Relaxed structures from a DFT study of the reaction Si-O + CH3OH → Si-OCH3 + H-O of one molecule with one Si-O bond in porous organosilicate glass (SiCOH) with two methyl groups to three Si (modelled as Si27C18O45H54)

They can include metastable forms, forms that only their symmetry keeps from distorting, and reference structures, such as a clean host or a free molecule. Many lattices were held, and may come from another functional. Learned potentials proposed many of the starting structures, and made any amorphous part.

A cell of the film with the gas or its products, at a minimum along the reaction's path (19 C, 58 H, 46 O and 27 Si atoms), relaxed in r2SCAN+rVV10:
150
Lattice="12.8993 0.5674 -0.1927 0.5635 13.8189 0.6323 -0.2116 0.6282 13.1266" pbc="T T T"
H 7.953 2.735 0.239
Si 7.441 0.37 0.487
O 0.701 3.09 0.598
O 10.121 6.799 0.554
H 3.836 0.595 0.714
O 0.902 12.363 0.805
C 7.413 2.138 0.983
H 6.4 2.537 1.079
O 7.02 10.724 1.145
O 1.921 6.074 1.286
O 9.451 13.545 1.458
O 0.618 0.699 1.674
O 10.853 11.312 1.747
Si 0.344 2.261 1.928
H 7.926 2.273 1.94
O 6.88 13.293 1.893
O 12.342 6.686 1.966
H 4.262 11.699 2.033
O 11.691 3.106 2.137
Si 10.714 6.711 2.064
H 0.891 8.833 2.297
Si 0.608 12.991 2.273
O 11.906 13.667 2.34
Si 6.674 11.739 2.361
Si 10.554 12.793 2.351
Si 0.989 6.419 2.574
O 10.248 5.278 2.709
H 10.498 9.056 2.782
C 4.931 11.52 2.882
O 1.281 2.788 3.149
C 10.102 8.09 3.108
C 1.19 8.162 3.111
H 9.009 8.152 3.079
Si 11.02 4.006 3.318
H 4.745 10.508 3.254
H 2.227 8.385 3.379
H 2.428 11.788 3.429
H 0.87 10.976 3.605
O 7.71 11.4 3.571
C 1.362 11.954 3.586
H 4.679 12.229 3.676
O 1.416 5.391 3.768
H 7.129 2.826 3.891
O 10.032 12.646 3.879
H 0.56 8.38 3.979
H 5.598 1.959 4.093
H 10.402 7.927 4.149
O 9.982 3.106 4.162
Si 0.961 3.928 4.274
O 12.239 4.484 4.303
H 12.499 1.469 4.549
C 6.485 2.326 4.619
H 1.223 12.418 4.567
Si 8.682 12.125 4.652
H 11.857 14.015 4.911
C 11.652 0.937 4.998
O 7.876 13.407 5.244
H 2.085 0.511 5.319
H 6.155 3.082 5.34
Si 10.29 2.105 5.425
Si 7.366 0.956 5.48
H 9.628 10.055 5.54
O 1.721 3.584 5.642
O 8.93 1.305 5.757
H 3.655 1.122 5.874
C 9.147 10.937 5.972
C 2.624 0.918 6.181
H 8.263 10.609 6.527
H 12.596 14.24 6.515
O 10.652 3.016 6.716
H 9.841 11.389 6.686
Si 1.825 2.449 6.815
O 6.686 0.679 6.93
H 12.256 5.666 6.896
O 0.324 2.116 7.341
H 3.223 13.967 7.591
Si 11.871 3.393 7.718
H 11.173 12.939 7.835
H 7.777 3.49 7.894
C 12.065 5.215 7.875
H 0.353 10.852 7.88
O 2.667 3.114 8.03
H 11.16 5.675 8.286
Si 6.517 1.419 8.367
O 5.04 2.086 8.42
H 1.069 12.38 8.43
H 12.901 5.459 8.538
H 8.804 2.297 8.689
C 7.793 2.713 8.666
C 0.867 11.341 8.713
H 9.713 13.244 8.806
C 10.802 13.33 8.788
H 1.831 10.843 8.853
H 11.087 14.381 8.887
O 11.497 2.698 9.141
Si 3.736 2.692 9.175
H 4.531 4.984 9.532
H 7.607 3.194 9.634
O 11.322 12.573 9.884
O 3.079 1.523 10.101
Si 12.788 11.849 10.075
O 7.193 14.067 10.118
C 4.169 4.175 10.175
H 9.404 6.002 10.213
O 12.465 10.323 10.534
Si 11.882 2.673 10.715
H 3.293 4.541 10.72
H 4.955 3.951 10.905
H 8.389 7.284 10.891
O 12.822 3.99 10.993
C 9.041 6.445 11.146
O -0.138 0.784 11.202
H 3.501 7.41 11.16
H 7.142 9.193 11.207
H 10.693 12.683 11.438
H 9.711 3.505 11.502
O 11.233 8.222 11.51
O 0.675 11.992 11.493
H 9.799 1.729 11.565
Si 6.854 13.622 11.624
C 10.358 2.656 11.744
H 8.435 5.695 11.664
O 7.444 12.14 11.832
Si 12.272 9.414 11.857
O 5.26 13.591 11.885
O 1.132 5.624 12.046
H 5.656 9.592 12.073
Si 3.913 14.478 12.089
Si 10.44 6.981 12.208
C 3.455 7.257 12.242
C 6.729 9.418 12.195
O 2.711 13.409 12.294
Si 0.023 4.497 12.388
O 11.477 5.742 12.424
O 10.62 12.711 12.417
Si 1.107 13.258 12.391
H 4.112 6.419 12.494
O 0.797 8.231 12.484
O 7.533 14.692 12.642
H 3.849 8.153 12.731
H 4.334 2.464 12.801
H 10.579 2.697 12.818
Si 1.74 6.944 12.804
H 6.87 8.542 12.835
C 3.484 1.782 12.91
Si 7.538 10.908 12.891
H 2.579 2.392 13.009
O 11.704 10.317 13.082
O 9.112 10.609 13.165
Si 10.518 11.397 13.343

A cell of the film after the reaction (19 C, 58 H, 46 O and 27 Si atoms), relaxed in r2SCAN+rVV10:
150
Lattice="12.8993 0.5674 -0.1927 0.5635 13.8189 0.6323 -0.2116 0.6282 13.1266" pbc="T T T"
Si 7.502 0.475 0.411
O 0.668 3.123 0.624
O 10.066 6.756 0.589
C 7.4 2.296 0.677
H 3.809 0.651 0.756
O 0.926 12.341 0.864
H 6.4 2.616 0.983
O 7.054 10.918 1.112
O 1.89 6.124 1.31
H 8.11 2.633 1.438
O 9.527 13.744 1.469
O 0.658 0.709 1.677
O 10.759 11.393 1.764
Si 0.353 2.264 1.945
H 4.28 11.909 1.94
O 6.964 13.463 1.921
O 12.309 6.651 1.97
Si 10.681 6.653 2.089
O 11.699 3.062 2.176
H 0.787 8.84 2.337
Si 6.691 11.906 2.343
Si 0.647 13 2.322
Si 10.547 12.891 2.371
O 11.95 13.674 2.408
Si 0.942 6.425 2.597
O 10.237 5.217 2.737
H 10.442 8.996 2.784
C 4.926 11.726 2.805
C 10.077 8.027 3.14
C 1.092 8.17 3.148
O 1.294 2.801 3.16
H 8.983 8.066 3.155
H 4.715 10.72 3.18
H 7.121 2.009 3.37
Si 11.024 3.956 3.358
H 2.121 8.414 3.429
H 2.48 11.844 3.508
O 7.662 11.498 3.581
C 1.409 11.987 3.649
H 4.666 12.444 3.59
H 0.938 10.998 3.665
O 1.39 5.401 3.786
O 9.974 12.76 3.882
H 5.536 1.535 3.99
H 0.449 8.367 4.012
O 9.996 3.049 4.201
H 10.423 7.882 4.169
C 6.515 1.934 4.276
Si 0.963 3.93 4.293
O 12.242 4.459 4.33
H 1.245 12.451 4.626
H 12.46 1.324 4.739
H 6.369 2.946 4.665
Si 8.73 12.047 4.676
C 11.566 0.839 5.146
H 9.782 9.878 5.073
H 11.774 13.921 5.053
H 2.175 0.549 5.31
Si 7.344 0.857 5.513
Si 10.249 2.08 5.5
O 7.995 13.145 5.612
O 1.739 3.595 5.654
C 9.357 10.662 5.704
O 8.85 1.36 5.843
H 3.714 1.159 5.949
C 2.671 0.943 6.204
H 8.557 10.222 6.306
H 10.14 11.013 6.382
H 12.436 14.141 6.694
Si 1.833 2.456 6.827
O 10.642 3.023 6.758
O 6.524 0.855 6.911
H 12.258 5.654 6.93
O 0.325 2.103 7.314
H 3.24 13.977 7.6
Si 11.887 3.372 7.738
C 12.093 5.193 7.909
H 0.339 10.833 7.939
H 7.902 3.48 8.019
H 10.714 12.808 7.961
O 2.637 3.125 8.066
H 11.2 5.65 8.349
Si 6.48 1.499 8.399
H 1.172 12.303 8.478
O 5.066 2.271 8.56
H 8.839 2.154 8.707
C 7.868 2.657 8.74
H 0.047 4.862 8.745
C 0.897 11.283 8.767
H 1.818 10.708 8.899
H 10.223 11.366 8.906
C 10.409 12.445 8.947
O 11.557 2.664 9.162
H 9.487 12.952 9.243
Si 3.685 2.765 9.25
H 4.304 5.098 9.636
H 7.745 3.085 9.742
O 11.419 12.755 9.92
O 3.077 1.539 10.138
Si 12.806 11.879 10.12
O 7.101 14.067 10.07
H 9.381 6.076 10.198
C 3.974 4.269 10.27
O 12.385 10.367 10.563
Si 11.898 2.681 10.742
H 3.057 4.578 10.783
H 8.353 7.329 10.911
O 12.827 4.011 11.015
H 4.748 4.1 11.026
C 9.008 6.486 11.143
H 3.449 7.467 11.177
O -0.125 0.808 11.3
H 7.026 9.115 11.367
H 9.785 1.775 11.545
H 9.726 3.552 11.476
O 0.681 12.016 11.541
H 10.795 12.802 11.479
H 8.404 5.715 11.632
O 11.171 8.275 11.579
Si 6.839 13.6 11.584
C 10.352 2.693 11.737
O 7.386 12.089 11.719
Si 12.217 9.465 11.901
O 5.265 13.62 11.944
O 1.091 5.668 12.076
Si 3.914 14.505 12.132
Si 10.397 6.996 12.23
C 3.405 7.314 12.259
H 5.596 9.585 12.287
O 2.724 13.424 12.345
Si -0.004 4.522 12.406
O 11.442 5.761 12.412
C 6.675 9.418 12.358
O 10.6 12.793 12.441
H 4.067 6.481 12.511
O 0.747 8.278 12.508
Si 1.122 13.273 12.453
O 7.616 14.608 12.591
H 3.791 8.213 12.747
H 4.332 2.497 12.837
H 10.549 2.734 12.815
Si 1.695 6.992 12.828
C 3.476 1.823 12.942
H 7.442 3.438 12.87
Si 7.516 10.958 12.885
H 2.575 2.442 13.018
H 6.857 8.593 13.054
O 11.68 10.395 13.121
O 9.095 10.671 13.136
Si 10.486 11.475 13.358

A cell of the film after the gas was taken out (18 C, 54 H, 45 O and 27 Si atoms), relaxed in r2SCAN+rVV10:
144
Lattice="12.8993 0.5674 -0.1927 0.5635 13.8189 0.6323 -0.2116 0.6282 13.1266" pbc="T T T"
H 8.566 2.878 0.266
Si 7.785 0.574 0.399
O 0.92 3.02 0.534
O 10.471 6.926 0.549
H 4.076 0.842 0.81
O 1.086 12.425 0.923
C 7.924 2.319 0.953
H 6.948 2.814 0.989
O 9.773 13.613 1.164
O 2.313 6.169 1.252
O 7.563 10.999 1.324
O 11.219 11.444 1.544
H 4.592 11.911 1.507
O 0.863 0.737 1.82
Si 0.607 2.318 1.948
H 8.374 2.388 1.949
O 12.741 6.763 1.909
O 7.248 13.571 1.914
Si 11.115 6.846 2.039
O 11.973 3.205 2.187
Si 10.769 12.865 2.188
H 1.278 8.931 2.265
Si 6.893 12.042 2.375
Si 0.795 13.058 2.391
O 12.083 13.775 2.401
Si 1.379 6.513 2.541
C 5.075 11.827 2.486
O 10.616 5.443 2.709
H 11.005 9.204 2.751
H 4.83 10.846 2.906
O 1.594 2.924 3.088
C 1.571 8.257 3.077
C 10.571 8.255 3.079
H 9.48 8.354 3.057
H 4.648 12.592 3.144
H 6.481 1.727 3.283
Si 11.353 4.164 3.351
H 2.605 8.479 3.357
H 2.556 11.836 3.612
O 10.059 12.612 3.607
O 1.807 5.499 3.748
H 0.996 11.012 3.692
C 1.48 11.993 3.717
O 7.562 11.762 3.83
H 0.934 8.469 3.942
H 10.872 8.081 4.118
H 5.283 0.78 4.166
O 10.282 3.35 4.21
Si 1.314 4.043 4.244
C 6.061 1.543 4.276
O 12.598 4.647 4.293
H 5.58 2.465 4.618
Si 8.903 12.152 4.667
H 1.287 12.437 4.699
H 11.483 14.19 4.826
H 2.355 0.632 5.124
H 9.629 9.844 5.086
C 11.102 0.785 5.186
H 12.172 1 5.288
Si 7.35 0.987 5.464
Si 10.135 2.326 5.468
O 8.544 2.076 5.602
O 2.072 3.639 5.601
O 8.574 13.399 5.638
C 9.483 10.743 5.688
C 2.714 0.894 6.126
H 3.802 0.999 6.082
H 10.433 10.989 6.174
H 8.754 10.519 6.472
H 11.407 13.843 6.561
Si 1.935 2.449 6.722
O 10.644 3.072 6.82
O 6.71 0.793 6.941
H 12.234 5.722 6.903
O 0.352 2.199 6.996
H 3.048 13.884 7.435
Si 12.005 3.405 7.639
C 12.207 5.218 7.875
H 7.833 3.607 7.986
O 2.608 2.997 8.089
Si 6.559 1.533 8.374
O 5.092 2.228 8.404
H 11.38 5.643 8.453
H 12.563 12.609 8.462
H 0.238 4.871 8.601
H 8.859 2.361 8.697
C 7.854 2.794 8.717
H 10.863 12.439 8.952
O 11.903 2.619 9.064
Si 3.768 2.734 9.191
C 11.84 12.833 9.253
H 11.764 13.922 9.337
H 4.368 5.093 9.406
H 7.689 3.216 9.715
C 4.101 4.293 10.104
O 7.192 14.173 10.124
O 3.276 1.55 10.194
H 9.54 6.136 10.241
Si 12.14 2.759 10.658
H 3.218 4.613 10.666
O 12.614 10.482 10.701
H 4.93 4.174 10.81
Si 12.38 12.099 10.84
H 3.775 7.31 11.036
H 8.61 7.409 11.044
O 0.142 3.538 11.099
H 9.914 3.648 11.221
C 9.251 6.54 11.216
O 0.095 0.936 11.395
H 9.977 1.883 11.376
O 11.574 8.169 11.447
H 7.111 9.42 11.394
Si 3.563 0.769 11.591
C 10.534 2.811 11.554
O 0.879 12.176 11.564
H 8.657 5.782 11.738
Si 7.025 13.795 11.67
Si 12.565 9.372 11.881
O 7.732 12.373 11.934
O 7.146 1.14 11.953
O 11.245 12.323 12.011
O 1.379 5.639 12.088
C 3.764 7.205 12.124
O 5.466 13.673 12.077
Si 10.717 7.01 12.214
Si 0.255 4.518 12.378
H 4.408 6.363 12.392
O 1.14 8.252 12.396
C 6.834 9.709 12.412
H 5.774 9.981 12.403
O 11.705 5.74 12.461
Si 1.331 13.387 12.531
O 2.934 13.523 12.49
H 10.683 2.904 12.636
H 4.194 8.112 12.558
H 4.607 2.616 12.816
Si 2.066 6.961 12.76
C 3.734 1.973 12.973
H 2.852 2.617 13.04
Si 7.838 11.134 12.981
H 6.965 8.841 13.065
O 9.406 10.714 13.068
O 11.97 10.108 13.217
Si 10.887 11.324 13.245

A cell of the film with the gas or its products, at a minimum along the reaction's path (19 C, 58 H, 46 O and 27 Si atoms), relaxed in r2SCAN+rVV10:
150
Lattice="12.8993 0.5674 -0.1927 0.5635 13.8189 0.6323 -0.2116 0.6282 13.1266" pbc="T T T"
H 8.199 2.728 0.06
Si 7.642 0.362 0.237
O 0.883 2.901 0.465
H 3.935 0.462 0.65
O 10.191 6.69 0.619
C 7.653 2.114 0.782
O 1.104 12.331 0.821
H 6.646 2.524 0.898
O 7.069 10.702 1.026
O 9.678 13.515 1.083
O 1.91 6.027 1.284
H 8.17 2.205 1.744
O 11.029 11.349 1.708
O 7.124 13.289 1.701
O 0.844 0.627 1.766
Si 0.551 2.204 1.879
H 4.361 11.803 1.857
O 11.899 3.066 2.078
Si 10.765 6.626 2.143
O 12.388 6.72 2.089
Si 6.782 11.773 2.211
Si 10.678 12.872 2.173
O 12.044 13.723 2.231
H 1.062 8.836 2.309
Si 0.758 12.957 2.281
Si 1.057 6.42 2.611
C 5.023 11.674 2.72
O 10.39 5.158 2.765
H 10.376 8.944 2.849
O 1.494 2.838 3.04
H 8.93 7.959 3.085
C 1.345 8.157 3.12
C 10.021 7.958 3.164
H 4.812 10.696 3.165
Si 11.212 3.885 3.31
H 2.395 8.332 3.373
O 7.783 11.41 3.447
H 2.435 11.564 3.411
H 4.787 12.444 3.461
H 0.803 10.923 3.617
C 1.395 11.843 3.593
O 9.997 12.86 3.636
H 7.271 2.791 3.688
O 1.52 5.399 3.798
H 0.741 8.408 3.999
H 5.66 2.197 4.128
O 10.207 2.921 4.117
Si 1.144 3.893 4.237
H 10.283 7.821 4.219
O 12.429 4.357 4.296
C 6.654 2.439 4.518
Si 8.73 12.24 4.476
H 1.329 12.312 4.578
H 12.616 1.128 4.651
H 11.909 13.761 4.907
H 2.431 0.514 5.131
O 7.845 13.471 5.064
H 6.542 3.27 5.223
Si 7.411 0.984 5.354
Si 10.411 1.906 5.389
H 9.948 10.323 5.39
O 1.949 3.517 5.57
O 8.987 1.207 5.677
C 12.268 14.468 5.658
C 9.368 11.151 5.809
H 3.94 1.07 5.878
C 2.884 0.857 6.068
H 8.552 10.733 6.404
H 10.021 11.72 6.48
H 12.545 13.917 6.563
Si 2.017 2.345 6.712
O 10.793 2.793 6.693
O 6.672 0.706 6.774
H 12.229 5.488 6.782
O 0.494 1.96 7.126
H 3.4 13.855 7.425
Si 12.07 3.192 7.61
C 12.231 5.017 7.77
H 8.035 3.333 7.911
H 0.763 7.147 7.882
O 2.753 2.99 8.004
Si 6.605 1.353 8.263
O 5.205 2.158 8.398
H 11.413 5.447 8.356
H 0.273 4.702 8.461
H 11.913 12.382 8.503
H 8.97 1.996 8.582
C 8 2.5 8.621
H 1.299 8.555 8.839
C 1 7.505 8.892
O 11.834 2.485 9.06
Si 3.845 2.629 9.148
H 10.296 12.319 9.235
H 12.995 8.002 9.317
C 11.317 12.69 9.367
H 11.288 13.785 9.382
O 2.088 6.774 9.456
H 7.872 2.915 9.627
H 4.315 4.997 9.586
O 7.182 13.923 9.938
O 3.274 1.378 10.025
H 1.735 6.025 9.956
C 4.151 4.106 10.201
H 9.59 5.857 10.276
Si 12.07 2.675 10.648
H 5.032 3.961 10.836
O 12.318 10.422 10.805
H 3.296 4.309 10.856
H 8.514 7.09 10.946
Si 12.053 12.037 10.914
O -0.036 3.529 11.053
H 7.418 9.165 11.124
H 9.797 3.42 11.209
C 9.192 6.273 11.207
H 3.709 7.36 11.299
O 0.143 0.949 11.407
H 9.971 1.668 11.395
O 0.572 12.188 11.444
Si 6.971 13.541 11.482
C 10.47 2.63 11.554
O 11.337 8.094 11.578
H 8.603 5.496 11.704
O 7.674 12.118 11.758
H 5.87 9.54 11.888
O 5.402 13.422 11.853
O 1.255 5.585 12.033
Si 12.335 9.304 11.979
Si 4.062 14.33 12.016
C 6.936 9.386 12.081
O 11.044 12.263 12.191
O 2.843 13.267 12.187
Si 10.549 6.856 12.296
Si 0.152 4.447 12.368
C 3.604 7.195 12.374
O 0.928 8.19 12.409
Si 1.247 13.296 12.402
O 7.641 14.706 12.407
H 10.616 2.751 12.634
O 11.633 5.672 12.574
H 4.47 2.31 12.738
H 4.22 6.336 12.66
H 7.049 8.516 12.735
C 3.611 1.638 12.836
Si 1.853 6.909 12.811
Si 7.677 10.887 12.825
H 2.71 2.257 12.907
H 3.981 8.073 12.908
O 9.229 10.605 13.224
O 11.791 10.023 13.346
Si 10.7 11.232 13.403

A cell of the film with the gas or its products, at a minimum along the reaction's path (19 C, 58 H, 46 O and 27 Si atoms), relaxed in r2SCAN+rVV10:
150
Lattice="12.8993 0.5674 -0.1927 0.5635 13.8189 0.6323 -0.2116 0.6282 13.1266" pbc="T T T"
H 8.226 2.709 0.085
O 0.892 2.926 0.499
H 3.915 0.413 0.648
O 10.216 6.677 0.608
C 7.676 2.097 0.807
O 1.151 12.289 0.834
H 6.672 2.513 0.924
Si 8.217 14.165 0.89
O 7.066 10.686 1.066
O 9.689 13.492 1.089
O 2.011 6.105 1.264
O 0.861 0.615 1.738
O 11.054 11.333 1.694
O 7.138 13.274 1.725
H 8.193 2.183 1.769
Si 0.565 2.188 1.892
H 4.381 11.803 1.933
O 12.459 6.652 1.996
O 11.914 3.039 2.103
Si 10.833 6.614 2.114
Si 10.704 12.854 2.169
O 12.068 13.706 2.207
Si 6.804 11.763 2.254
Si 0.784 12.94 2.279
H 0.979 8.833 2.365
Si 1.105 6.411 2.581
O 10.429 5.162 2.753
H 10.536 8.949 2.818
C 5.052 11.673 2.789
O 1.513 2.793 3.064
H 9.086 7.993 3.146
C 10.18 7.972 3.16
C 1.303 8.143 3.151
H 4.838 10.7 3.242
Si 11.237 3.89 3.319
H 2.345 8.364 3.398
H 2.452 11.567 3.443
O 7.826 11.402 3.472
H 4.83 12.449 3.528
C 1.412 11.851 3.616
O 10.043 12.842 3.64
H 7.297 2.802 3.719
O 1.574 5.373 3.749
H 0.819 10.932 3.66
H 0.698 8.332 4.043
H 5.692 2.163 4.119
O 10.221 2.948 4.138
Si 1.175 3.886 4.23
H 10.501 7.838 4.199
O 12.46 4.374 4.293
C 6.672 2.425 4.532
Si 8.783 12.229 4.498
H 1.345 12.341 4.591
H 12.641 1.17 4.653
H 11.938 13.801 4.907
H 2.423 0.52 5.15
O 7.901 13.468 5.078
H 6.524 3.246 5.242
Si 7.446 0.981 5.371
Si 10.436 1.933 5.407
H 9.984 10.302 5.433
O 1.978 3.537 5.572
O 9.018 1.226 5.7
C 12.298 14.503 5.663
C 9.426 11.152 5.835
H 3.943 1.068 5.88
C 2.886 0.867 6.08
H 8.614 10.765 6.458
H 10.104 11.72 6.481
H 12.582 13.944 6.559
Si 2.042 2.371 6.719
O 10.82 2.823 6.707
O 6.705 0.697 6.79
H 12.28 5.533 6.843
O 0.521 2.008 7.156
H 3.398 13.873 7.444
Si 12.087 3.224 7.637
H 0.991 7.354 7.704
C 12.226 5.048 7.823
H 8.064 3.326 7.925
O 2.812 3.018 7.991
O 12.364 9.127 8.112
Si 6.643 1.338 8.281
O 5.236 2.129 8.433
H 11.366 5.467 8.355
H 11.945 12.344 8.492
H 9.002 1.995 8.602
C 8.03 2.495 8.637
H 0.227 4.74 8.581
C 0.691 7.902 8.6
H 1.486 8.616 8.859
H 12.1 9.598 8.917
O 11.844 2.485 9.07
Si 3.872 2.63 9.155
H 10.323 12.39 9.213
H 0.582 7.181 9.424
C 11.364 12.699 9.35
H 11.401 13.794 9.354
H 7.897 2.912 9.642
H 4.522 4.95 9.583
O 3.259 1.398 10.029
O 7.236 13.904 9.953
C 4.186 4.111 10.2
H 9.506 5.823 10.287
Si 12.079 2.649 10.66
H 3.275 4.42 10.723
O 12.269 10.387 10.764
H 4.961 3.915 10.95
Si 12.05 12.018 10.905
H 8.478 7.086 10.979
O 0.019 3.47 11.084
H 3.623 7.346 11.136
H 9.827 3.452 11.23
C 9.147 6.257 11.225
H 7.41 9.149 11.163
O 0.102 0.875 11.404
H 9.951 1.691 11.384
O 11.326 8.058 11.549
O 0.588 12.105 11.474
Si 6.981 13.536 11.494
C 10.476 2.637 11.562
H 8.558 5.497 11.749
O 7.661 12.107 11.793
O 5.402 13.433 11.824
H 5.857 9.543 11.908
Si 12.31 9.272 11.956
Si 4.055 14.326 12.004
O 1.245 5.586 12.055
C 6.919 9.379 12.113
C 3.574 7.218 12.222
O 11.03 12.238 12.17
O 2.846 13.249 12.152
Si 10.54 6.823 12.277
Si 0.161 4.432 12.372
O 0.914 8.19 12.372
Si 1.255 13.246 12.405
O 7.64 14.698 12.43
O 11.614 5.626 12.528
H 4.226 6.384 12.496
H 10.622 2.733 12.645
H 3.967 8.125 12.69
C 3.594 1.607 12.845
H 4.454 2.281 12.765
Si 1.856 6.92 12.778
H 7.016 8.51 12.772
H 2.694 2.225 12.923
Si 7.665 10.877 12.858
O 9.22 10.592 13.242
O 11.777 10 13.318
Si 10.694 11.216 13.394

A cell of the film with the gas or its products, at a minimum along the reaction's path (19 C, 58 H, 46 O and 27 Si atoms), relaxed in r2SCAN+rVV10:
150
Lattice="12.8993 0.5674 -0.1927 0.5635 13.8189 0.6323 -0.2116 0.6282 13.1266" pbc="T T T"
O 0.929 2.825 0.241
H 3.94 0.315 0.44
O 10.181 6.612 0.388
C 2.94 9.108 0.478
C 7.49 1.973 0.66
O 1.044 12.336 0.661
H 6.468 2.336 0.8
Si 8.111 14.024 0.798
H 2.184 9.735 0.965
O 6.919 10.537 0.964
O 9.605 13.426 1.055
H 3.781 8.987 1.168
O 1.682 6.646 1.29
O 0.838 0.616 1.624
H 8.034 2.119 1.599
O 11.112 11.338 1.565
O 7.052 13.119 1.643
Si 0.547 2.199 1.671
O 11.884 3.066 1.825
Si 10.582 6.562 1.964
O 12.179 6.802 2.11
H 4.343 11.692 2.05
Si 10.692 12.825 2.081
Si 0.729 12.96 2.13
O 12.016 13.743 2.099
Si 6.769 11.603 2.183
O 10.271 5.058 2.535
H 9.86 8.824 2.595
Si 0.81 6.61 2.663
H 8.535 7.666 2.74
O 1.456 2.867 2.842
C 9.609 7.803 2.903
H 0.381 8.981 2.883
C 5.065 11.521 2.856
Si 11.157 3.824 3.072
H 2.334 11.398 3.154
H 4.856 10.54 3.295
O 7.902 11.232 3.298
C 1.38 11.847 3.44
C 0.87 8.233 3.517
H 7.168 2.657 3.625
O 1.424 5.425 3.6
H 0.675 11.035 3.642
H 4.911 12.282 3.627
O 10.086 12.725 3.572
H 1.893 8.564 3.715
O 10.201 2.802 3.872
H 5.605 1.918 4.009
Si 1.063 3.913 4.032
H 9.798 7.71 3.977
O 12.348 4.343 4.067
C 6.569 2.222 4.429
Si 8.806 12.072 4.362
H 1.53 12.394 4.374
H 12.636 1.103 4.455
H 0.334 8.199 4.471
H 2.275 0.602 4.81
H 11.981 13.661 4.814
O 7.88 13.288 4.913
Si 7.433 0.796 5.213
Si 10.413 1.836 5.181
H 6.378 3.012 5.164
H 10.052 10.187 5.303
O 1.848 3.548 5.383
O 9.007 1.099 5.465
C 12.317 14.43 5.512
H 3.796 1.014 5.621
C 9.423 10.987 5.706
C 2.724 0.854 5.777
H 8.596 10.529 6.256
H 10.022 11.567 6.416
H 12.634 13.951 6.444
Si 1.945 2.356 6.503
O 10.748 2.772 6.464
H 12.253 5.479 6.669
O 0.446 2.011 7.018
H 3.175 13.813 7.077
O 7.339 14.257 7.285
Si 11.971 3.185 7.451
C 12.053 5.012 7.639
O 2.805 2.944 7.747
H 7.83 3.221 7.662
H 11.104 5.413 8.012
Si 6.599 1.131 8.109
O 5.112 1.773 8.164
H 12.842 5.304 8.339
H 11.709 12.56 8.347
H 8.877 2.031 8.434
C 7.861 2.436 8.425
O 11.687 2.431 8.87
Si 3.849 2.483 8.899
H 10.104 12.553 9.108
H 4.811 4.713 9.204
C 11.145 12.867 9.234
H 11.173 13.96 9.284
H 7.672 2.906 9.398
O 3.127 1.372 9.849
O 7.284 13.756 9.839
C 4.39 3.95 9.867
H 9.947 5.502 10.164
H 3.029 7.073 10.341
H 3.539 4.383 10.402
Si 11.862 2.562 10.475
O 12.072 10.491 10.53
H 5.158 3.681 10.601
H 8.668 6.594 10.728
Si 11.871 12.105 10.732
O 12.47 4.037 10.768
H 9.48 2.94 10.947
H 3.775 8.534 11.038
C 9.467 5.921 11.053
H 4.651 6.981 11.085
C 3.666 7.449 11.147
O 0.054 0.927 11.213
H 9.913 1.246 11.203
H 7.543 8.893 11.203
C 10.26 2.278 11.331
O 11.195 8.146 11.324
O 0.427 12.16 11.306
Si 6.895 13.375 11.352
O 1.488 5.117 11.452
H 9.008 5.102 11.615
O 5.294 13.369 11.561
Si 12.187 9.363 11.689
O 7.462 11.897 11.657
Si 3.963 14.274 11.799
H 2.066 5.723 11.96
O 0.808 8.303 12.048
H 5.959 9.117 11.967
O 10.882 12.293 12.034
O 2.738 13.214 11.969
Si 0.232 4.372 12.122
Si 10.675 6.813 12.111
C 7.037 9.117 12.148
Si 1.147 13.275 12.225
O 7.564 14.483 12.341
H 10.366 2.452 12.409
O 3.094 7.108 12.42
H 4.432 2.198 12.539
O 11.985 5.932 12.495
C 3.575 1.525 12.653
H 3.085 10.295 12.732
H 2.684 2.148 12.783
Si 7.591 10.74 12.793
H 7.272 8.316 12.856
H 7.765 3.221 13.027
Si 2.002 8.11 13.139
O 11.719 10.043 13.106
O 9.153 10.651 13.228
Si 10.642 11.252 13.265
